Computed values

With r²SCAN+U, we obtain for Hg2 Ni1 O6 Te1 in R3̄ an average Bader volume of Hg of 16.8 Å3, an average Bader volume of Ni of 8.8 Å3, an average Bader volume of Te of 8.4 Å3 and an average Bader volume of O of 11.3 Å3.
With r²SCAN, we obtain for Fe4 Nb1 Pd1 in F4̄3m a modulus of rigidity of 90.4 GPa, an E of 233 GPa, a ν of 0.29, a theoretical density of 8.85 g/cc, a bulk modulus of elasticity of 183 GPa and a universal elastic anisotropy index of 0.36.